When the (010) surface of InBiTe in Pnma (8.9 Å film) is calculated with GGA-PBEsol (remark: doubtful), the workfunction is 4.3 eV.

We ran r2SCAN+D3(BJ) on iodine replacing sulfur (site 6 of 7) in monoclinic ordered WS₁.₇₅Te₀.₂₅ in Pm (1 in 28) and found that its lattice parameter a is 5.561 Å, its lattice constant b is 3.223 Å, its c is 12.90 Å, its ⟨d⟩ from the doped site to its 3 NNs is 2.794 Å and its relative change in mean atomic volume is 1.609 %.

When the (1 0 0) surface of monoclinic strontium selenite in P2₁/m (8.4 Å film) is calculated with HSE06 hybrid DFT, the calculated energy band gap is 5.3 eV.

When a neutral vacancy on the tellurium sublattice (site 2 of 2) in a sheet of Pt₃Se₄Te₂ (27-atom cell) is calculated with HSE06 hybrid DFT (remark: doubtful), the calculated width of the largest electronic gap close to E_F is 0.425 eV and the calculated E_gap (HOMO-LUMO) is 0.425 eV.

We ran HSE12s on neutral platinum on the scandium site (11-fold site) in trigonal Sc₆PtTe₂ in P31m (27-atom cell) and found that its density of states N(E) averaged over approximately E_F ± 0.4 eV is 0.665 states/eV per atom.

When a neutral vacancy on the germanium sublattice (next to 1 Ge and 3 Si) in trigonal SnGeSi₄ in P3m1 (36-atom cell) is calculated with r2SCAN meta-GGA, the density of states N(E) averaged over approximately E_F ± 0.4 eV is 0.159 states/eV per atom.

We ran r2SCAN+SOC on the (1 1 0) surface of B2 VRu (10.5 Å film) and found that its workfunction is 4.7 eV.

When the (0 1 0) surface of orthorhombic ordered Si₀.₅Ge₀.₂₅Sn₀.₂₅ in Fmm2 (14.5 Å film, hydrogen-capped) is calculated with r2SCAN+rVV10, the CBM depth below vacuum is 3.8 eV.

We ran GGA-PBEsol on neutral ruthenium on the cobalt site (site 2 of 2) in orthorhombic MoRu₄Co₃ in Cmm2 (32-atom cell, from the pure elements) and found that its ΔE_f is -0.4 eV.

When tin replacing gallium in trigonal In₂GaTe₃ in P-3m1 (1 in 4) is calculated with DFT-LDA, the density of states N(E) averaged over approximately E_F ± 0.4 eV is 0.459 states/eV per atom.

We ran GGA-PBEsol on a neutral vacancy on the scandium sublattice in tetragonal CaScSb in P4/nmm (24-atom cell, from the pure elements) and found that its ΔE_f is 1.2 eV.

We ran GGA-PBEsol on magnesium replacing aluminum in cubic manganese aluminum in Pm-3m (1 in 16) and found that its ΔE_sub is 1.4 eV.

We ran GGA-PBEsol on the (001) surface of RhAsP in P21/c (11.0 Å film) and found that its specific surface energy is 1.3 J m-2.

When platinum replacing aluminum (site 1 of 3) in orthorhombic aluminum tetraoxycarbide in Cmc2₁ (1 in 24) is calculated with GW (G₀W₀@HSE06), the calculated E_gap (HOMO-LUMO) is 2.860 eV.

When antimony replacing selenium (next to 1 Mg and 3 Zn) in trigonal ordered Mg₀.₅Zn₀.₅Se in P3m1 (1 in 18) is calculated with GGA-PBEsol, the ΔE_sub is 2.6 eV.

When gallium replacing beryllium in rhombohedral K₂SrBe₂F₈ in R-3m (1 in 8) is calculated with r2SCAN meta-GGA (remark: doubtful: two programs disagree under PBEsol), the maximum local spin moment is 0.168 Bohr magnetons.

When tetragonal Cu₂CoBr₄ in I-42m is calculated with r2SCAN meta-GGA (remark: doubtful), the electron band mass is 4.73 m_0.

When a neutral vacancy on the rhodium sublattice in tetragonal MgTaRh₂ in I4/mmm (32-atom cell, from the pure elements) is calculated with r2SCAN meta-GGA, the ΔE_f is 2.7 eV.

When lanthanum replacing barium (12-fold site) in tetragonal BaGe₃ in I4/mmm (1 in 8) is calculated with r2SCAN meta-GGA, the lattice parameter a is 7.799 Å, the c is 12.72 Å, the ⟨d⟩ from the doped site to its 12 NNs is 3.346 Å and the relative change in mean atomic volume is -1.095 %.

When tetragonal Fr₂TaOCl₅ in I4mm is calculated with PET-MAD-S 1.6 (machine-learned potential), the volume per atom is 30 Å³/atom.

We ran HISS+SOC on the (11-20) surface of trigonal CsTlTe in P3m1 (7.5 Å film) and found that its calculated energy band gap is 1.5 eV.

We ran HSE06 hybrid DFT on neutral carbon in an interstitial position in tetragonal FeRh₂S₄ in I4₁/amd (28-atom cell, from the pure elements) (remark: doubtful: it includes the strain energy of another functional's geometry) and found that its ΔE_f is 1.6 eV.

When a neutral vacancy on the carbon sublattice (site 1 of 3) in monoclinic Sn₃Ge₈C₃ in Cm (42-atom cell, from the pure elements) is calculated with GGA-PBEsol, the ΔE_f is -1.4 eV.

When a neutral C vacancy (next to 6 Nb) in Nb2WTiC4 in R3m (32-atom cell) is calculated with HISS, the density of states N(E) averaged over approximately E_F ± 0.4 eV is 0.260 states/eV per atom.